[DFT-HSE06] N on O's site in amorphous InGaZnO4 (cooled at 270 K/ps), at an O site originally bonded to Zn at 1.93 Å, In at 2.06 Å, In at 2.13 Å (remark: a learned potential made the glass; not checked against measurements, and a related check on crystals missed; a single hole may be bound too weakly; one site in one model; includes a lasting rearrangement of the glass): effective Hubbard correlation energy U of the defect = 1.03 eV
[DFT-r2SCAN] nitrogen incorporated in place of oxygen in an amorphous oxide of In, Ga and Zn in the atomic ratio 2:2:1, at an O site originally bonded to Ga at 1.82 Å, Ga at 1.86 Å, Zn at 1.95 Å (remark: a learned potential made the glass; not checked against measurements, and a related check on crystals missed; a single hole may be bound too weakly; one site in one model): effective Hubbard correlation energy U of the defect = 1.13 eV
[DFT-HSE06] N on O's site in amorphous Ga-Zn oxide (Ga:Zn = 5:1), at an O site originally bonded to Ga at 1.83 Å, Ga at 1.86 Å, Ga at 1.93 Å (remark: a learned potential made the glass; not checked against measurements, and a related check on crystals missed; a single hole may be bound too weakly; one site in one model; includes a lasting rearrangement of the glass): effective Hubbard correlation energy U of the defect = 0.25 eV
[DFT-r2SCAN] SiO2 on Si(110) (model 2), Si dangling bond (backed by three Si, a centre of the Pb family) near the interface, 2.2 Å into the Si from interface 2 (remark: one site in one model; the same calculation in HSE06 failed its lab check): effective correlation energy U for defect charge q = 0 = 0.63 eV
[DFT-r2SCAN] C interstitial near the SiO2/4H-SiC(11-20) interface, 0.9 Å into the amorphous SiO2 from interface 1, bonded to 1 C + 1 O at charge +2, bonded to 1 O at charge -2 (remark: one site in one model; includes a wider rearrangement of the stack; the defect moves or rebonds away from this site; not converged with the cell's size; its depth differs with its charge; the same calculation in HSE06 missed its lab check): effective correlation energy U for defect charge q = 0 = 3.53 eV, effective correlation energy U for defect charge q = -1 = -0.96 eV
[DFT-r2SCAN] O interstitial near the amorphous Al2O3/amorphous InGaZnO4 interface, 0.5 Å into the amorphous InGaZnO4 from interface 1, bonded to 1 O at charge +2, bonded to 2 Ga + 1 Zn at charge -2 (remark: one site in one model; includes a wider rearrangement of the stack; the defect moves or rebonds away from this site; the same calculation in HSE06 missed its lab check): effective correlation energy U for defect charge q = 0 = 0.16 eV
[HSE06 (relaxed in HSE06)] N dopant at the O site of amorphous In-Zn-O with cation ratio In:Zn = 1:3, at an O site originally bonded to Zn at 1.95 Å, Zn at 2.00 Å, Zn at 2.03 Å, In at 2.05 Å (remark: a learned potential made the glass; not checked against measurements, and a related check on crystals missed; one site in one model): effective Hubbard correlation energy U of the defect = -0.44 eV
[HISS] N on O's site in amorphous In-Zn oxide (In:Zn = 1:2), at an O site originally bonded to Zn at 2.02 Å, Zn at 2.04 Å, In at 2.09 Å, In at 2.16 Å (remark: a learned potential made the glass; not checked against measurements, and a related check on crystals missed; a single hole may be bound too weakly; one site in one model): effective Hubbard correlation energy U of the defect = 0.13 eV
[DFT-HSE06] interstitial O2 in an amorphous In–Ga–Zn oxide with atomic ratio In:Ga:Zn = 10:1:1, at a site beside a void where it rests at charge 0 as a triplet O2 molecule, with O bonded to In at 2.64 Å, and O bonded to no metal (remark: a learned potential made the glass; not checked against measurements, and a related check on crystals missed; one site in one model; includes a lasting rearrangement of the glass): effective Hubbard correlation energy U of the defect = -0.09 eV
[DFT-HSE06] H interstitial near the amorphous ZrO2/amorphous SiO2 interface, 1.3 Å into the amorphous SiO2 from interface 1, bonded to 1 O at charge +1, bonded to 1 Si at charge -1 (remark: one site in one model; the H stays a proton, with its electrons on the stack's own atoms; its depth differs with its charge; this method missed its lab check): effective correlation energy U for defect charge q = 0 = -2.97 eV
[DFT-r2SCAN] near-interface N vacancy in Si2N2O/Si(001), 1.7 Å into the amorphous Si2N2O from interface 2, at a site bonded to 3 Si (remark: one site in one model; a nearby site is lower; a lower state of another sort isn't counted; the same calculation in HSE06 missed its lab check): effective correlation energy U for defect charge q = 0 = 0.59 eV
[HISS] a Ge vacancy near the interface of SiO2 on Si0.75Ge0.25(001) strained to Si, 6.3 Å into the Si0.75Ge0.25 from interface 1, at a site bonded to 1 Ge + 3 Si (remark: one site in one model; a nearby site is lower; a lower state of another sort isn't counted; not converged with the cell's size; the same calculation in HSE06 missed its lab check): effective correlation energy U for defect charge q = -1 = 0.62 eV
[DFT-HSE06] an O vacancy near the interface of amorphous ZrO2 on amorphous Al2O3, 3.1 Å into the amorphous ZrO2 from interface 2, at a site bonded to 2 Zr (remark: one site in one model; not converged with the cell's size; a lower structure may be missing; this method missed its lab check): effective correlation energy U for defect charge q = +1 = 0.49 eV
[DFT-r2SCAN] defect of charge +2 consisting of holes self-trapped as a peroxide in an amorphous oxide of indium, gallium and zinc in the atomic ratio 1:3:6, on atoms within a few Å of an O site at the top of the valence band, originally bonded to Zn at 1.87 Å, Zn at 1.91 Å, Zn at 1.92 Å (remark: a learned potential made the glass; not checked against measurements, and a related check on crystals missed; a single hole may be bound too weakly; one site in one model; the holes would rather be in the valence band): effective Hubbard correlation energy U of the defect = 0.89 eV
[HSE06 (relaxed in HSE06)] O_i in a-In-Ga-Zn-O (In:Ga:Zn = 1:4:1), at a site where it rests at charge 0 as a peroxide ion, with O bonded to Ga at 1.92 Å, Ga at 1.95 Å, and O bonded to Zn at 2.07 Å, In at 2.25 Å (remark: a learned potential made the glass; not checked against measurements, and a related check on crystals missed; one site in one model): effective Hubbard correlation energy U of the defect = -0.32 eV
[HSE06 (relaxed in HSE06)] nitrogen incorporated in place of oxygen in an amorphous oxide of In, Ga and Zn in the atomic ratio 1:2:1, at an O site originally bonded to Ga at 1.85 Å, Ga at 1.86 Å, In at 2.22 Å (remark: a learned potential made the glass; not checked against measurements, and a related check on crystals missed; one site in one model; includes a lasting rearrangement of the glass): effective Hubbard correlation energy U of the defect = 0.17 eV
[DFT-r2SCAN] O_i in a-In-Ga-Zn-O (In:Ga:Zn = 1:3:2), at a site where it rests at charge 0 as a peroxide ion, with O bonded to Ga at 1.87 Å, Zn at 2.05 Å, and O bonded to Zn at 2.07 Å, In at 2.14 Å (remark: a learned potential made the glass; not checked against measurements, and a related check on crystals missed; a single hole may be bound too weakly; one site in one model; a lower form of another sort isn't counted): effective Hubbard correlation energy U of the defect = -0.61 eV
[DFT-r2SCAN] defect of charge +2 consisting of holes self-trapped as a peroxide in an amorphous oxide of indium, gallium and zinc in the atomic ratio 3:1:1, on atoms within a few Å of an O site at the top of the valence band, originally bonded to Ga at 1.83 Å, Zn at 2.03 Å, In at 2.10 Å (remark: a learned potential made the glass; not checked against measurements, and a related check on crystals missed; a single hole may be bound too weakly; one site in one model; the holes would rather be in the valence band): effective Hubbard correlation energy U of the defect = 0.44 eV
[HSE06 (relaxed in HSE06)] nitrogen incorporated in place of oxygen in an amorphous oxide of In, Ga and Zn in the atomic ratio 4:1:1, at an O site originally bonded to Ga at 1.82 Å, In at 2.11 Å, In at 2.17 Å (remark: a learned potential made the glass; not checked against measurements, and a related check on crystals missed; one site in one model): effective Hubbard correlation energy U of the defect = 0.48 eV
[DD-PBE0] N dopant at the O site of amorphous In-Zn-O with cation ratio In:Zn = 1:1, at an O site originally bonded to Zn at 1.96 Å, In at 2.02 Å, In at 2.14 Å (remark: a learned potential made the glass; not checked against measurements, and a related check on crystals missed; a single hole may be bound too weakly; one site in one model): effective Hubbard correlation energy U of the defect = 0.37 eV
[DFT-r2SCAN] nitrogen incorporated in place of oxygen in an amorphous oxide of In, Ga and Zn in the atomic ratio 1:1:2, at an O site originally bonded to Ga at 1.90 Å, Zn at 2.08 Å, In at 2.09 Å, Zn at 2.25 Å (remark: a learned potential made the glass; not checked against measurements, and a related check on crystals missed; a single hole may be bound too weakly; one site in one model; the holes would rather be in the valence band): effective Hubbard correlation energy U of the defect = 0.39 eV
[HSE06 (relaxed in HSE06)] N dopant at the O site of amorphous In-Ga-O with cation ratio In:Ga = 1:2, at an O site originally bonded to Ga at 1.90 Å, Ga at 1.90 Å, Ga at 1.97 Å, In at 2.54 Å (remark: a learned potential made the glass; not checked against measurements, and a related check on crystals missed; one site in one model): effective Hubbard correlation energy U of the defect = -0.86 eV
[HSE06 (relaxed in HSE06)] N dopant at the O site of amorphous In-Zn-O with cation ratio In:Zn = 1:5, mean over sites (remark: a learned potential made the glass; not checked against measurements, and a related check on crystals missed): effective Hubbard correlation energy U of the defect = -0.28 eV
[DD-PBE0] molecular O2 interstitial defect in amorphous InZnO (In/Zn = 5/1), at a site beside a void where it rests at charge 0 as a triplet O2 molecule, with O bonded to In at 2.65 Å, and O bonded to In at 2.54 Å (remark: a learned potential made the glass; not checked against measurements, and a related check on crystals missed; one site in one model): effective Hubbard correlation energy U of the defect = 1.09 eV